DFT results

Q: What does r2SCAN give for ScGaSi (C2/m)?
A: The bulk modulus is 97 GPa.

Task: estimate the r2SCAN+U result for Na2CoF4 (Pbam).
Answer: volume 12.0 Å³/atom

Task: estimate the r2SCAN result for Sr3In2Ge (Cmcm) (remark: metallic, and in good metals electrons carry most of the heat).
Answer: bulk over shear modulus 1.43, longitudinal sound speed 3.71 km/s, transverse sound speed 2.23 km/s, mean sound speed 2.47 km/s, Debye temperature 227 K and minimum lattice thermal conductivity 0.44 W/(m K)

Q: What does r2SCAN give for Hf3Zr3Al2 (R32)?
A: The bulk modulus is 105 GPa.

Task: estimate the r2SCAN result for Fe15Co (Pm-3m).
Answer: density 8.00 g/cm³

Q: What does r2SCAN give for Sr2Nb2O5N (P4/mmm)?
A: The absorption of a small sphere in water (400 to 700 nm) is 2.3 μm²/μm³ and the absorption of a small sphere in water (700 to 1350 nm) is 33 μm²/μm³.

Q: What does r2SCAN give for LaZn (Pmma)?
A: The width of hyperbolic range is 0.00 eV and the mean interband ε2 from 800 to 2500 nm is 35.

Task: estimate the HSE06 result for Na2CdSnS4 (I-4).
Answer: calculated least direct gap 2.97 eV, calculated band gap with spin-orbit coupling 2.97 eV and calculated least direct gap with spin-orbit coupling 2.97 eV

Q: What does r2SCAN give for ScNi12B6 (R-3m)?
A: The colour CIELAB (L*) is 77, the colour CIELAB (a*) is 2, the colour CIELAB (b*) is 4 and the colour CIELAB (C*) is 5.

Task: estimate the r2SCAN result for Ca4Ir7Sb6 (Im-3m).
Answer: shear modulus 76.9 GPa, Young's modulus 193 GPa, Poisson ratio 0.25, density 11.2 g/cm³, hydrostatic bulk modulus 131 GPa and universal anisotropy index 0.04

Task: estimate the r2SCAN result for CsBr2F11 (I4/mcm).
Answer: quadrupole coupling size (Br) 86.1 MHz and highest NQR line (Br) 43.0 MHz

Q: What does r2SCAN give for C15 ZrZn2?
A: The unscreened plasma energy of free electrons is 4.16 eV, the lowest plasmon is 14.49 eV, the plasmonic quality −ε1/ε2 at 633 nm is 0.31, the sunlight absorbed by an opaque piece is 41 %, the daylight through a 10 nm film is 30 % and the mean interband ε2 from 800 to 2500 nm is 40.